Computed values

Mo(110)-(2×1) with 0.5 ML of O in threefold hollow sites, S atom (bonded to H and C, and to Mo of the surface) of intact adsorbed BuSH, at a coverage of 0.89/nm² by PBEsol ΔSCF on r2SCAN+rVV10 geometries (remark: not checked against measurements; at best metastable, as a reacted form is lower) -> core-level S 2p3/2 binding-energy shift (relative to S bonded to H and C in gaseous BuSH, after adding the adsorbate-free surface's work function) -0.29 eV
bare Ru(0001), S atom (bonded to 2 O, and to Ru of the surface) of intact adsorbed SO2, coverage 0.99 per nm² by RPBE ΔSCF on r2SCAN+rVV10 geometries (remark: not checked against measurements) -> work-function-corrected S 2p3/2 binding energy shift vs. S with 2 bonded O neighbours in SO$_2$ vapour (Φ of the adsorbate-free surface added) -5.32 eV
α-cristobalite SiO$_2$(101) surface with 4.9 single silanol groups per nm², S atom (in Cl2HMoOS; bonded to H and Mo; accepting an H bond from O) of the adsorbed product of the step O-MoOCl3* + H2S → O-MoOCl2(SH)* + HCl (earlier: MoOCl4 binds at O-H and loses Cl as HCl), at a coverage of 0.61/nm² by PBEsol ΔSCF on r2SCAN+rVV10 geometries (remark: not checked against measurements; the product may have lower forms) -> sulfur 2p3/2 core-electron binding energy shift (ΔCEBE) from S bonded to 2 H in gaseous H$_2$S -1.83 eV
RuAl(110) (clean surface), S atom (bonded to O and Cl, and to Al of the surface) of intact adsorbed SOCl2, at a coverage of 1.00/nm² by PBEsol ΔSCF on r2SCAN+rVV10 geometries (remark: not checked against measurements; partly dissociated, with a bond stretched by over 18%; at best metastable, as a reacted form is lower) -> S 2p3/2 binding energy shift vs. gaseous SOCl$_2$ (reference S bonded to O and 2 Cl) after adding the work function of the surface without the adsorbate -6.36 eV
clean W(110), S atom (in CH3S; bonded to C, and to 3 W of the surface) of reacted MeSH (split into CH3S (on W) and H (on W)), at a coverage of 0.88/nm² by r2SCAN ΔSCF on r2SCAN+rVV10 geometries (remark: not checked against measurements; other products may be lower) -> core-level S 2p3/2 binding-energy shift (relative to S bonded to H and C in gaseous MeSH, after adding the adsorbate-free surface's work function) -1.50 eV, initial-state part of the S 2p3/2 shift (relative to S bonded to H and C in gaseous MeSH, after adding the adsorbate-free surface's work function) 2.38 eV, final-state (screening) part of the S 2p3/2 shift (relative to S bonded to H and C in gaseous MeSH, after adding the adsorbate-free surface's work function) -3.88 eV